Q: What does HSE give for LiLa2FeO6 (R-3) (-3% equibiaxial strain in (11-20), other strain components zero) (remark: not the ground state)?
A: The hole effective mass (harmonic mean over directions) is 1.280 m_e, the largest on-site spin moment is 2.631 μB, the E(ε) − E(0) is 22.01 meV atom⁻¹ and the average in-plane stress (σxx + σyy)/2 (tensile > 0) is -11.44 GPa.

Task: estimate the WC result for RbCaRhF6 (F-43m) (remark: doubtful).
Answer: hole effective mass (harmonic mean over directions) 4.813 m_e

Task: estimate the r²SCAN result for BaAs3 (P21/c) (remark: doubtful).
Answer: hole effective mass (harmonic mean over directions) 0.963 m_e

Task: estimate the r²SCAN result for Ga3Al5PAs7 (Pm) (+1.6% axial strain along [001] at fixed cross-section).
Answer: hole effective mass (harmonic mean over directions) 0.225 m_e, E(ε) − E(0) 2.689 meV atom⁻¹ and applied uniaxial stress (σ > 0 for tension) 2.428 GPa

Q: What does HSE06+D3(BJ) give for Nb2Sn3S10 (C2/m) (shear strain of +3% between the [010] and [100] directions) (remark: doubtful)?
A: The hole effective mass (harmonic mean over directions) is 0.908 m_e.

Q: What does GGA-PBEsol give for KAcFeH6 (P3m1) (remark: doubtful)?
A: The hole effective mass (harmonic mean over directions) is 8.123 m_e.

Task: estimate the rVV10 result for C7H8N4Te (P21) (-1% biaxial strain in the (010) plane) (remark: doubtful).
Answer: hole effective mass (harmonic mean over directions) 3.912 m_e

Task: estimate the optB88-vdW result for Ba2SrTi3O9 (Cm) (shear strain of +3% between the [001] and [100] directions) (remark: doubtful).
Answer: hole effective mass (harmonic mean over directions) 1.373 m_e

Q: What does GGA-PBEsol give for MgZn7Se8 (I-42m)?
A: The hole effective mass (harmonic mean over directions) is 0.248 m_e.

Q: What does LDA give for Sc2Si4O11 (P-1) (remark: doubtful)?
A: The hole effective mass (harmonic mean over directions) is 5.990 m_e.

Q: What does LDA give for gallium(III) telluride (Ga2Te3) (I41md)?
A: The hole effective mass (harmonic mean over directions) is 0.276 m_e.
Measurements on Ga2Te3 (α, cubic, F-43m) find a hole mass of 0.23 m_e.

Q: What does TPSS give for strontium metatantalate (SrTa2O6) (P4/mmm) (remark: doubtful)?
A: The hole effective mass (harmonic mean over directions) is 1.431 m_e.

Q: What does rev-vdW-DF2 give for carbon dioxide (CO2) (P42/mnm) (remark: doubtful)?
A: The hole effective mass (harmonic mean over directions) is 3.375 m_e.

Q: What does mBJ give for CS2 (P42/mnm) (at 1.5 GPa) (remark: doubtful)?
A: The hole effective mass (harmonic mean over directions) is 0.956 m_e.

Q: What does vdW-DF3-opt2 give for scheelite yttrium niobate (remark: doubtful)?
A: The hole effective mass (harmonic mean over directions) is 2.047 m_e.

Q: What does rVV10 give for CBrN (R3m)?
A: The hole effective mass (harmonic mean over directions) is 1.572 m_e, the G_VRH is 6.86 GPa, the E_VRH is 17.67 GPa, the C11 is 15.77 GPa and the C12 is 6.19 GPa.

Task: estimate the rVV10 result for C10H18Br2N4S2Sn (P-1) (ε_[010] = -1.2%, uniaxial) (remark: doubtful: the cell's symmetry or starting geometry may have kept it from a lower structure).
Answer: hole effective mass (harmonic mean over directions) 4.197 m_e and E(ε) − E(0) 0.140 meV atom⁻¹

Task: estimate the r2SCAN+rVV10 result for MgCd2Cl6 (C2/m) (keeping the MgZn2Cl6 lattice) (remark: doubtful).
Answer: hole effective mass (harmonic mean over directions) 2.263 m_e

Q: What does GGA-PBEsol give for CsAgS3 (C2/c) (+2% equibiaxial strain in (001), other strain components zero)?
A: The hole effective mass (harmonic mean over directions) is 1.448 m_e, the E(ε) − E(0) is 2.144 meV atom⁻¹ and the average in-plane stress (σxx + σyy)/2 (tensile > 0) is 0.671 GPa.

Q: What does vdW-DF-cx give for Ba2HfOS3 (Immm)?
A: The hole effective mass (harmonic mean over directions) is 0.591 m_e.

Q: What does HSE06+D3(BJ) give for C7H9NO2Se (P1) (remark: doubtful)?
A: The hole effective mass (harmonic mean over directions) is 3.140 m_e.

Task: estimate the MS0 result for Ba2MgSe2F2 (P-4m2) (remark: doubtful).
Answer: hole effective mass (harmonic mean over directions) 1.275 m_e

Q: What does GGA-PBEsol give for Li2Ba2SbBi (P-6m2)?
A: The hole effective mass (harmonic mean over directions) is 0.148 m_e.

Task: estimate the MGGAC result for Al2SSe2 (I41md) (ε_[110] = -3.6%, uniaxial).
Answer: hole effective mass (harmonic mean over directions) 0.743 m_e

Task: estimate the SCAN+rVV10 result for Ti3Pt2NiSi3 (Cm) (remark: doubtful).
Answer: hole effective mass (harmonic mean over directions) 0.940 m_e

Q: What does vdW-DF2 give for KAgH3 (I4/mmm)?
A: The hole effective mass (harmonic mean over directions) is 0.286 m_e, the G_VRH is 11.24 GPa, the E_VRH is 27.39 GPa, the C11 is 29.33 GPa and the C12 is 6.47 GPa.

Task: estimate the rVV10 result for C10H24P2O4 (C2/m) (remark: doubtful).
Answer: hole effective mass (harmonic mean over directions) 3.121 m_e

Q: What does MS-B86bl give for HfPtO4 (Cmmm) (remark: doubtful)?
A: The hole effective mass (harmonic mean over directions) is 1.677 m_e.

Q: What does GGA-PBEsol give for Zn2SSe (Cm) (ε_[100] = +0.5%, uniaxial)?
A: The hole effective mass (harmonic mean over directions) is 0.352 m_e, the E(ε) − E(0) is 0.114 meV atom⁻¹ and the applied uniaxial stress (σ > 0 for tension) is 0.422 GPa.

Task: estimate the r²SCAN result for Mg2In2Se3Te2 (P-3m1).
Answer: hole effective mass (harmonic mean over directions) 0.362 m_e

Q: What does HSE06+D3 give for C14H12F4I2N2 (P21/c) (remark: doubtful: two programs disagree under rVV10)?
A: The hole effective mass (harmonic mean over directions) is 3.025 m_e.

Q: What does GGA-PBEsol give for lutetium pyrosilicate (Lu2Si2O7) (C2/m) (at 3 gigapascals)?
A: The hole effective mass (harmonic mean over directions) is 2.626 m_e.